Calculated properties

Os/Au(100) (single adatom) was studied in r2SCAN+rVV10 (remark: this method missed its lab check on metal adatoms; one such structure, met by chance), where its adsorption energy referenced to the free atom, for the incorporated or reconstructed state equals -5.090 eV.
Within r2SCAN+rVV10, a single Mo adatom on Al(111) with Si in a quarter of its top layer (remark: this method missed its lab check on metal adatoms; probably depends on the cell's size; the added element's arrangement is assumed; one such structure, met by chance) is found to have an adsorption energy referenced to the free atom, for the incorporated or reconstructed state of -3.986 eV.
Within r2SCAN+rVV10, a single Ti adatom at a B step (with a triangular microfacet) of Cu(111) (remark: this method missed its lab check on metal adatoms; one such structure, met by chance) is found to have an adsorption energy referenced to the free atom, for the incorporated or reconstructed state of -4.252 eV.
a single molybdenum adatom at an A-type step, with its square microfacet, on Mg(0001) was studied in r2SCAN+rVV10 (remark: this method missed its lab check on metal adatoms; one such structure, met by chance), where its adsorption energy referenced to the free atom, for the incorporated or reconstructed state equals -3.691 eV.